{"compound": "TaSn3S5TeSe2", "space_group": "Pm", "method": "SOGGA", "remark": "doubtful: it includes the strain energy of another functional's geometry", "mixing enthalpy with respect to Pm TaSn3S5Se3 and Pm TaSn3S5Te3 [meV per atom]": 3.201}